DFT results

According to DFT-r2SCAN, orthorhombic AgCrSnSe2S2 [Imm2] has a field gradient Vzz (Cr) of -0.59 ×10²¹ V/m², a field gradient's asymmetry (Cr) of 0.24, a quadrupole coupling size (Cr) of 2.15 MHz, a highest NQR line (Cr) of 1.09 MHz, a field gradient Vzz (Sn) of -3.51 ×10²¹ V/m² and a field gradient's asymmetry (Sn) of 0.30.
According to r²SCAN+U, trigonal FeGaTeO6 [P-31c] has a field gradient Vzz (Fe) of -0.55 ×10²¹ V/m², a field gradient's asymmetry (Fe) of 0.00, a field gradient Vzz (Ga) of 2.26 ×10²¹ V/m², a field gradient's asymmetry (Ga) of 0.00, a quadrupole coupling size (Ga) of 9.34 MHz and a highest NQR line (Ga) of 4.67 MHz.
According to r²SCAN+rVV10, Sr4BiTe3 [Pm-3m] has a field gradient Vzz (Bi) of 0.00 ×10²¹ V/m², a field gradient Vzz (Te) of -2.45 ×10²¹ V/m² and a field gradient's asymmetry (Te) of 0.00.
According to r²SCAN+rVV10, monoclinic SnSbS2Br [P2_1/m] has a field gradient Vzz (Br) of -18.7 ×10²¹ V/m², a field gradient's asymmetry (Br) of 0.61, a quadrupole coupling size (Br) of 139 MHz and a highest NQR line (Br) of 73.9 MHz.
According to r²SCAN+rVV10, tetragonal SrCdBi2 [I4/mmm] has a field gradient Vzz (Sr) of 1.11 ×10²¹ V/m², a field gradient's asymmetry (Sr) of 0.00, a quadrupole coupling size (Sr) of 8.17 MHz, a highest NQR line (Sr) of 1.36 MHz, a field gradient Vzz (Cd) of -2.61 ×10²¹ V/m² and a field gradient's asymmetry (Cd) of 0.00.
At the DFT-r2SCAN level, orthorhombic CrThSe3 [Pnma] shows a field gradient Vzz (Cr) of -2.01 ×10²¹ V/m², a field gradient's asymmetry (Cr) of 0.49, a quadrupole coupling size (Cr) of 7.29 MHz, a highest NQR line (Cr) of 3.79 MHz, a field gradient Vzz (Th) of -20.8 ×10²¹ V/m² and a field gradient's asymmetry (Th) of 0.40.
At the DFT-r2SCAN level, monoclinic Na2Ga2O2SeS [Pm] shows a field gradient Vzz (Se) of -21.7 ×10²¹ V/m², a field gradient's asymmetry (Se) of 0.50, a field gradient Vzz (S) of -9.86 ×10²¹ V/m², a field gradient's asymmetry (S) of 0.90, a quadrupole coupling size (S) of 16.5 MHz and a highest NQR line (S) of 9.33 MHz.
According to r²SCAN+rVV10, monoclinic CH8AsN3O4 [P2_1/c] has a field gradient Vzz (C) of 2.81 ×10²¹ V/m², a field gradient's asymmetry (C) of 0.03, a field gradient Vzz (As) of 7.89 ×10²¹ V/m², a field gradient's asymmetry (As) of 0.93, a quadrupole coupling size (As) of 59.3 MHz and a highest NQR line (As) of 33.7 MHz.
According to DFT-r2SCAN, Rh2PdZn9 [P4/mmm] has a field gradient Vzz (Pd) of -0.23 ×10²¹ V/m², a field gradient's asymmetry (Pd) of 0.00, a quadrupole coupling size (Pd) of 3.59 MHz and a highest NQR line (Pd) of 1.08 MHz.
At the r²SCAN+rVV10 level, Ca4Te3Br2 [C2/m] shows a field gradient Vzz (Br) of 4.22 ×10²¹ V/m², a field gradient's asymmetry (Br) of 0.78, a quadrupole coupling size (Br) of 31.5 MHz and a highest NQR line (Br) of 17.3 MHz.
At the DFT-r2SCAN level, monoclinic LaCF [C2/m] shows a field gradient Vzz (La) of -6.57 ×10²¹ V/m², a field gradient's asymmetry (La) of 0.47, a quadrupole coupling size (La) of 32.7 MHz, a highest NQR line (La) of 6.85 MHz, a field gradient Vzz (C) of -4.62 ×10²¹ V/m² and a field gradient's asymmetry (C) of 0.00.
At the DFT-r2SCAN level, rhombohedral SnTaV3O12 [R3c] shows a field gradient Vzz (V) of 1.15 ×10²¹ V/m², a field gradient's asymmetry (V) of 0.66, a quadrupole coupling size (V) of 1.44 MHz and a highest NQR line (V) of 0.294 MHz.